First-principles data

monoclinic Ga3InP2As2 [Cm] by MACE-MPA-0+D3(BJ) (machine-learned potential) => alloy formation enthalpy from the Pmc21 parent compounds In2PAs and Ga2PAs 26.73 meV atom⁻¹
In5Ga3P4As4 [Cm] by B3LYP (remark: doubtful: it includes the strain energy of another functional's geometry) => alloy formation enthalpy from the Pmc21 parent compounds In2PAs and Ga2PAs 23.00 meV atom⁻¹